## TiNbRh₂Cu (space group Ama2)
r2SCAN+rVV10 results
volume per atom: 15.4 Å3/atom

## NbPb₂ (space group Fddd)
DFT (r2SCAN) results
crystal density: 11.54 g cm⁻³
mean nearest-neighbor separation: 2.957 Å
lattice constant a: 5.865 Å
b: 10.05 Å
lattice parameter c: 19.81 Å
mean bond length between the Nb site and its 10 nearest neighbours: 2.994 Å

## Ga₄SnSe₈ (space group R3m)
DFT (r2SCAN) results
crystal density: 5.532 g cm⁻³
mean nearest-neighbor separation: 2.502 Å
lattice constant a: 7.560 Å
lattice parameter c: 18.73 Å
average distance from the Ga site to its first coordination shell: 2.599 Å

## Ag₃Au₃O₄ (space group R3̄m), +3.6% [0001] uniaxial strain
rSCAN results
calculated band gap: 0.00 eV